Calculated properties

In the lab, V2O5 (Pmmn) shows a bulk modulus of 50 GPa. Calculations on beta-vanadium pentoxide [P2_1/m] with r2SCAN+rVV10 yield an incompressibility of 65 GPa. Calculations on Ca2C [P42/mnm] with r2SCAN+rVV10 yield an incompressibility of 51 GPa. Calculations on V3CrO6 [Ia-3] with r2SCAN+U yield an incompressibility of 216 GPa. With DFT-r2SCAN, we obtain for V2Hf3O8 [P2/c] an incompressibility of 169 GPa. Calculations on Sc2Fe2CoO7 [P6_3mc] with r2SCAN+U yield an incompressibility of 183 GPa. With DFT-r2SCAN, we obtain for TiVWB3 [Pmn21] an incompressibility of 288 GPa. With r2SCAN+U, we obtain for Sn4Mn3Li8O15 [C2/m] an incompressibility of 107 GPa. With DFT-r2SCAN, we obtain for TlTiPd2 [Fm-3m] an incompressibility of 151 GPa. With DFT-PBEsol, we obtain for MnFeAl2 [I4/mmm] an incompressibility of 167 GPa. Calculations on TiW2B4 [Immm] with DFT-r2SCAN yield an incompressibility of 323 GPa. Calculations on SrCaAu2As2 [Imm2] with DFT-r2SCAN yield an incompressibility of 67 GPa. Calculations on MnSr3Ge4As2 [P-3m1] with DFT-r2SCAN yield an incompressibility of 50 GPa. With r2SCAN+rVV10, we obtain for Li5InTe4 [P-42m] an incompressibility of 28 GPa. Experimentally, MnO (Fm-3m) has a bulk modulus of 154 GPa (polycrystal, 298 K). Calculations on rock-salt MnO [Fm-3m] with r2SCAN+U yield an incompressibility of 161 GPa. Calculations on YIn(BO3)2 [R-3] with DFT-r2SCAN yield an incompressibility of 160 GPa. With DFT-r2SCAN, we obtain for ZnTi6N4 [Cmcm] an incompressibility of 215 GPa.